{"compound": "orthorhombic HgBr2", "space_group": "Cmc21, orthorhombic", "method": "rev-vdW-DF2", "remark": "without LO-TO splitting", "maximum zone-center phonon frequency (no LO-TO splitting) [1/cm]": 228}
{"compound": "USn", "space_group": "Pm-3m", "method": "rVV10", "average volume per atom [Å^3/atom]": 27}
{"compound": "orthorhombic Li2PbGeS3Se", "space_group": "Cmc21, orthorhombic", "system": "ordered Cm structure with 39% unlike-atom pairs", "method": "optB86b-vdW", "remark": "doubtful: it includes the strain energy of another functional's geometry", "configurational energy relative to the ordered Cm structure containing 50% unlike pairs [meV atom⁻¹]": 0.043}
{"compound": "Bi2VAsO8", "space_group": "I-4", "method": "r2SCAN", "volumetric mass density [g/cc]": 7.310, "avg. NN distance rNN [Å]": 1.837, "a-axis lattice constant [Å]": 5.119, "c [Å]": 11.65, "⟨dNN⟩ (Bi site, 8-fold coordination) [Å]": 2.457}
{"compound": "tetragonal MnNi2Ga", "space_group": "P4/mmm, tetragonal", "method": "PBEsol+DMFT", "largest lasting magnetic moment of any d shell in the paramagnetic regime [Bohr magnetons]": 3.384, "largest equal-time local magnetic moment of any d shell [Bohr magnetons]": 3.560}
{"compound": "UCdO4", "space_group": "R-3m", "system": "+4.5% biaxial strain in the (0001) plane", "method": "mBEEF", "hole effective mass mh* harmonically averaged over directions [m_0]": 2.282, "strain-induced change in total energy [meV atom⁻¹]": 24.81, "average in-plane stress (tensile positive) [GPa]": 6.479}
{"compound": "monoclinic ordered Hf0.25Zr0.25Ti0.5O2", "space_group": "Pm, monoclinic", "method": "HSE06", "computed direct band gap [eV]": 5.016}
{"compound": "orthorhombic MnPd2", "space_group": "Fmmm, orthorhombic", "method": "rMGGAC", "density of electronic states g(E) within roughly 0.4 eV on either side of the Fermi level [states/eV per atom]": 0.389, "largest local magnetic moment (spin contribution) [Bohr magnetons]": 4.085, "measured": "MnPd2 (orthorhombic, Pnma): ordered moment = 4 μB (powder, for Mn, sample with 32 at% Mn, neutron diffraction)"}